Calculated properties

r2SCAN+rVV10 predicts that a wurtzite Al₀.₆₇Sc₀.₃₃N(0001) thin-film capacitor with its top and bottom Pt(111) electrodes shorted together (8 cation planes thick, ordered alloy with zigzag chains of the rarer cation, fcc Pt strained to fit the film, abrupt single-domain model, with Hf in place of all the outermost cations at its top interface, polarized toward the top interface) (remark: not checked against measurements) has an out-of-plane zero-field polarization of the structure in the film's middle (counted from the layered hexagonal structure) of 100.5 μC/cm², an electric displacement field in the film's middle of 98.8 μC/cm², an out-of-plane strain in the film's middle (relative to the bulk at the same in-plane lattice) of -0.6 % and a mean out-of-plane polar cation-anion offset in the bulk of 0.50 Å.
PBE0-D3(BJ)//ωB97X-D3(BJ) gives the gas-phase ion-pair formation e⁻ + La(OH)(OEt)2 → La(OH)(OEt)⁺ + OEt⁻ + e⁻ (remark: not checked against measurements) a thermochemical threshold energy at 0 K of 7.78 eV.
BEEF-vdW on rev-vdW-DF2 geometries gives an ordered monolayer of the sulfonic acid C8H18O3S (R-SO3H → RSO3* + H*, R = octyl, H* on a surface anion) on bare GaN(10-10) (remark: not checked against measurements; a small difference, which magnifies errors) a reaction energy per added molecule (on going from 2.43 to 3.04 per nm², negative if favourable) of -4.4 eV and a reaction energy per added molecule (on going from 3.04 to 4.06 per nm², negative if favourable) of -2.4 eV.
rev-vdW-DF2 predicts that the dissociation of adsorbed AlH(CH₃)₂ into adsorbed AlH(CH₃) and CH₃ on Al-terminated Al₃Ta(110) with 17.9 preadsorbed Ta atoms per nm² (surface cell area 1.4 nm²) (remark: the barrier may be too high, as the path starts above the reactants' lowest state; further bonds break past the saddle) has a Al-C distance in the transition state (breaking bond) of 2.40 Å, a magnitude of the transition state's imaginary frequency (rigid slab) of 131 cm-1, a net Bader charge on the adsorbate in the transition state of -0.61 e and a zero-point correction to the forward barrier of -0.01 eV.
r2SCAN on HSE06 geometries gives B on C's site next to S on C's site in C (Fd-3m) (charge 0, spin 1/2, about Cs symmetry, nucleus: C with 3 C at 1.50 to 1.55 Å and 1 S at 1.70 Å, 1.7 Å from the atom with the most spin, mean of 2 alike) a net spin on the atom (in its Voronoi cell) of 0.095 electrons.
DD-PBE0 on r2SCAN geometries predicts that interstitial Ni in amorphous Ta₃N₅ (midgap Fermi level) (remark: not checked against measurements; a learned potential made the glass) has a most stable charge state of 2 e.
r²SCAN gives an extra Mo atom in amorphous Na2Si2O5 (charge +2, Fermi level at mid-gap, mean over cells' lowest sites) (remark: not checked against measurements; a learned potential made the glass) a solution energy (against bulk Mo) of 2.14 eV and a solution energy (against a free Mo atom) of -3.48 eV.
HSE06 gives a vacancy of O next to a vacancy of O in α-Al2O3 (R-3c) (net spin 1 μB at charge +3 and 0 μB at charge +2) (remark: one charge is never the lowest (negative U); a lower electronic state was found; the pair isn't bound at some charges; such values missed their lab check) a relaxation energy (charge +3, from the geometry of charge +2) of 1.39 eV, a Huang Rhys factor (charge +3, from the geometry of charge +2) of 24, an effective phonon energy (charge +3, along the +3/+2 configuration coordinate) of 48 meV, a relaxation energy (charge +2, from the geometry of charge +3) of 1.38 eV, a Huang Rhys factor (charge +2, from the geometry of charge +3) of 23 and an effective phonon energy (charge +2, along the +3/+2 configuration coordinate) of 51 meV.
r2SCAN+rVV10//rev-vdW-DF2 gives CH₃OH* → CH₂OH* + H* on EtCp-precovered Ru(101̄5) (1.8 EtCp/nm²) (surface cell area 1.69 nm²) (remark: the same calculation in rev-vdW-DF2 missed its lab check on clean surfaces' barriers) an activation barrier from the adsorbed reactant of 0.59 eV and a reverse activation barrier from the separately adsorbed products of 1.12 eV.
r²SCAN predicts that a Ga atom (bonded to 4 O; 3.31 Å from the defect) at an O vacancy holding two H (charge +2; as one H on metal and a hydroxyl; the missing O was bonded to 3 Ga; nearest metals Ga at 1.9 Å, Ga at 2.3 Å, Ga at 2.5 Å, Ga at 2.7 Å and Ga at 2.9 Å) in non-crystalline Ga₂O₃ (remark: not checked against measurements; a learned potential made the glass; without the cell's charged background, about 0.2 eV higher per unit of positive charge; with the core hole its sign may differ) has an initial-state Ga 1s binding-energy shift (relative to its element's mean in the defect-free film) of 0.18 eV and an initial-state Ga 1s binding-energy shift (relative to the same atom without the defect) of 0.07 eV.
LDA on r2SCAN+rVV10 geometries gives a free-standing (111) slab of polar orthorhombic (Pca21) HfO₂ with 5 cation layers (polar c axis, 4 O adsorbed as peroxide per 45 Å² cell on each surface) (remark: not checked against measurements; the relaxation didn't fully converge; unsure, as the film's gap is nearly or fully closed in r2SCAN+rVV10; without spin, though a triplet is lower in r2SCAN+rVV10; includes the effect of the field from its faces' net charge) an excess energy per surface area (mean of both faces, relative to the crystal and free O2 at 0 K) of 1.767 J/m², an energy relative to the bulk monoclinic (P21/c) phase and free O2 at 0 K of 543.8 meV per cation and an energy change from the bare film (per O added as a peroxide, taking up O2, negative if favorable) of 0.069 eV.
PBEsol ΔSCF on r2SCAN+rVV10 geometries gives a C atom (in C2H5S; bonded to 3 H and C) of reacted EtSH (split into C2H5S (on Zr) and H (on O)) on bare, unpassivated (001) surface of the monoclinic polymorph of ZrO₂ (surface concentration Γ = 0.93 nm⁻²) (remark: not checked against measurements; the surface is metastable, as it has a lower form; other products may be lower) a core-level C 1s binding-energy shift (relative to C bonded to 3 H and C in gaseous EtSH) of -0.97 eV.
LDA on r2SCAN+rVV10 geometries gives a shorted capacitor of polar (Pca21) ZrO2 (111) between V(111) electrodes (6 cation planes thick, bcc V strained to fit the film, abrupt single-domain model, polarization counted from cubic fluorite) (remark: the same calculation in r2SCAN+rVV10 missed its lab check; an electrode reconstructed; includes any change in the interface's bonding) a change in the electron barrier on polarization switching (pointing away from the electrode minus toward it) of -0.13 eV.
PBEsol on rescaled r2SCAN geometries gives an additional O atom in a-TaB₂ (in one cell, at the most stable site, with nearby atoms B 1.48, Ta 2.08, Ta 2.14, Ta 2.19 Å away, without zero-point energy) (remark: not checked against measurements; a learned potential made the glass) a solution energy at the most stable site (per atom, from triplet O2 gas) of -2.66 eV.
PBEsol + defect scattering theory predicts that a single additional Co atom in NiSi₂ (Fm3̄m) (Ni-site kick-out, with the displaced Ni kept in the cell) (remark: not checked against measurements; the real crystal may never be dilute in its defects; less reliable, as a host atom has left its site) has a residual resistivity in the dilute limit of 11.3 μΩ cm per at.%.
CCSD(T)//ωB97X-D3(BJ) gives the ligand-exchange pathway from SiBr₄ + SiH(CH₃)₃ to SiHBr₃ + SiBr(CH₃)₃ in the gas phase (remark: not checked against measurements) a reaction enthalpy at 298 K of -31.8 kJ/mol.
r2SCAN with half a core hole gives the O atom (of those within 4 Å) whose 1s level changes most at an O vacancy (charge +2) in amorphous In-Ga-Zn-O (In:Ga:Zn = 5:1:3) (remark: such values missed their lab check; a learned potential made the glass; some sites aren't minima in HSE06; some sites include a lasting rearrangement of the glass) a shift of the centroid of the O K-edge absorption (relative to the same atom without the defect, mean over 27 sites) of -0.03 eV, a shift of the centroid of the O K-edge absorption (relative to the same atom without the defect, lowest of 27 sites) of -0.47 eV, a shift of the centroid of the O K-edge absorption (relative to the same atom without the defect, highest of 27 sites) of 0.42 eV, a scatter (1σ) of the shift of the centroid of the O K-edge absorption (over 27 sites) of 0.24 eV, a shift of the centroid of the O K-edge absorption (relative to the same atom without the defect, mean over the 6 sites where it's bonded to 2 In and 2 Zn) of -0.04 eV and a shift of the centroid of the O K-edge absorption (relative to the same atom without the defect, mean over the 5 sites where it's bonded to 3 In and 1 Zn) of -0.17 eV.
r²SCAN gives a free-standing (112) slab, 1.09 nm thick, of NbP (I4₁md) (asymmetric slab of 10 atomic layers, ordered O adlayer of 3.4 atoms/nm² on the Nb-terminated top surface, T = 300 K, transport along [11̄0], projected onto atomic spheres) a share of the ballistic conductance (layer 6 from the top, P) of 1.0 %, a share of the ballistic conductance (layer 7 from the top, Nb) of 12.9 %, a share of the ballistic conductance (layer 8 from the top, P) of 1.0 %, a share of the ballistic conductance (layer 9 from the top, Nb) of 36.5 % and a share of the ballistic conductance (layer 10 from the top, P) of 2.2 %.
HSE06 ΔSCF on r2SCAN geometries predicts that an O atom (neighbours Ga at 1.83 Å (which has 4 O), Ga at 1.92 Å (4 O), Zn at 1.98 Å (4 O); 2.48 Å from the defect) at an O vacancy holding one H (charge +1; as H on metal; the missing O was bonded to 3 Ga; nearest metals Ga at 1.8 Å, Ga at 2.3 Å, Ga at 3.1 Å, Zn at 3.1 Å and Ga at 3.5 Å) in amorphous oxide of Ga and Zn in the atomic ratio 5:1 (remark: not checked against measurements; a learned potential made the glass; without the cell's charged background, about 0.2 eV higher per unit of positive charge) has a core-level O 1s binding-energy shift (relative to its element's mean in the defect-free film) of 0.21 eV.
HSE06 gives a normal Si-O bond near the amorphous HfO₂/amorphous SiO₂ interface (model 2) (0.7 Å into the amorphous SiO2 from interface 1, total charge 0, reaction: Si-O + H2 → Si-H + H-O) (remark: one path at one site in one model; not checked against measurements) a forward barrier of 2.69 eV, a reverse barrier of 0.69 eV and a reaction energy (final less initial state) of 2.00 eV.
r2SCAN+rVV10//rev-vdW-DF2 predicts that CH₃CH₂I on the (111) face of iridium precovered by N,N′-dimethylacetamidinate at 2.5 per nm² (1.61 nm² cell, Me-amd: N,N'-dimethylacetamidinate) (remark: the same calculation in rev-vdW-DF2 missed its lab check on clean surfaces) has an adsorption energy (negative if bound) of -0.91 eV.
r²SCAN predicts that Si-site Ta at an a-type TED in CSi (P6₃mc) (4H stacking, [0001] line with b = 1/3⟨11-20⟩, glide on (11̄00), lowest-energy reconstruction found for the core, single defect per 10.1 Å length of dislocation) (remark: not checked against measurements) has a transition level above the bulk valence band (+1/0, at the core) of 0.85 eV and a transition level above the bulk valence band (+1/0, in the bulk) of 2.17 eV.
rev-vdW-DF2 predicts that an ordered monolayer of the carboxylic acid C12H25NO2 (R-COOH → RCOO* + H*, R = 11-aminoundecyl, H* on a surface anion) on WO₃(001) (monoclinic, clean surface) (surface density 1.84 molecules per nm², 1 in each cell) (remark: protons moved, so the layer isn't quite the equation's product) has a number of gauche bonds in the tails of 0 per cell, a mean number of bonds to the surface of 1 per molecule and a bond length from the molecule's O to the surface's W of 2.18 Å.
PBEsol gives B diffusion along the Σ3 (110) twist grain boundary in bcc Mo (remark: the same calculation in r2SCAN missed its lab check) an energy of the substitutional B above the most stable state of B there of 0.90 eV and an energy of the interstitial B above the most stable state of B there of 0.00 eV.
rev-vdW-DF2//r2SCAN+rVV10 gives the etch step (*N)2SiF2 + HF(g) → (*N)SiF3 + *NH (HF breaking the Si-N back bond, with a neighbouring group of the surface as the proton's relay; once the site has reacted with 1 HF) on amorphous Si₃N₄ slab bearing 4.3 NH₂ and 4.3 NH per square nanometer of surface (Si site with initial bond lengths Si-F 1.59, 1.60 Å and Si-N 1.72, 1.73 Å, breaking the 1.73 Å bond, 1.16 nm² cell) (remark: not checked against measurements; one patch of a glass that a learned potential made; one site of one small amorphous model; the surface is metastable, as it has a lower form) an adsorption energy before reaction (negative if bound) of -0.76 eV and a reaction energy (from the separated reactants to the product, at the best site found) of -1.33 eV.
RPBE-D3//r2SCAN+rVV10 predicts that SiH2(NEt2)2 adsorbed on Ge(100)-(2×1), with one OH and one H on each dimer, and every OH on the same side of the row (coverage 0.39 per nm², reacted: split into SiC8H22N2O (with OH from the surface, unbound) and H (on Ge), 1 Si-H bond opened) (remark: not checked against measurements; other products may be lower) has a reactive adsorption energy from the gas (negative if exothermic) of -1.57 eV.
r²SCAN gives P at the Σ13 symmetric tilt grain boundary of fcc Cu with boundary plane (320) and tilt axis [001] (Cu substitutional site, 3.4 Å off the boundary plane, 1 solute/0.69 nm²) (remark: this method missed its lab check) a segregation energy from a substitutional site in bulk Cu (negative if bound) of -0.44 eV.
r2SCAN on HSE06 geometries gives N on O's site next to W on In's site in InGaZnO4 (P2/m) (Ga and Zn ordered in rows, charge +1, spin 1/2, on the In site with 6 O at a mean 2.19 Å and the O site with 1 Ga and 3 In at a mean 2.15 Å, about Cs symmetry, nucleus: O with 1 Ga at 1.96 Å and 3 In at 2.18 to 2.22 Å, 4.09 Å from the atom with the most spin, mean of 2 alike) (remark: sensitive to the k-mesh) a quadrupole coupling eQVzz/h of ¹⁷O of -1.48 MHz and a net spin on the atom (in its Voronoi cell) of 0.009 electrons.
LAK on r2SCAN geometries predicts that an O atom (bonded to 1 In and 2 Zn at 1.91 to 2.12 Å) in amorphous In-Ga-Zn-O (In:Ga:Zn = 5:1:6) (quenched, defect-free, sample ID 6) (remark: such values missed their lab check; a learned potential made the glass) has a quadrupole coupling C_Q of ¹⁷O of 3.21 MHz.
PW6B95-D3(BJ)//ωB97X-D3(BJ) predicts that the protonolysis reaction Al(CH₃)₂Cl + (CH₃)₃CNH₂ → Al((CH₃)₃CNH)(CH₃)₂ + HCl in the gas phase has a reaction enthalpy at 298 K of 76.6 kJ/mol.
rev-vdW-DF2 predicts that CH₃NC at Ni-terminated Ni₂Si(100) (δ phase, b < a < c axis convention) precovered by 15.3 Si per nm² (surface cell area 1.05 nm²) has a shortest bond from adsorbate C to surface Si of 1.86 Å, a shortest bond from adsorbate N to surface Si of 1.86 Å, a longest C-N bond length within the adsorbate of 1.47 Å and a C-H bond length within the adsorbate of 1.10 Å.
r2SCAN with HSE06 band edges gives a Cl interstitial defect in luzonite-type AlAs₄Ga₃ (atomically ordered alloy) (remark: a lower state may be missing) a highest stable charge of 1 e and a lowest stable charge of -1 e.